- CrInCs$_{2}$F$_{6}$ in Fm$\bar{3}$m: r2SCAN+U average spin moment per Cr atom including induced moments 3 μ_B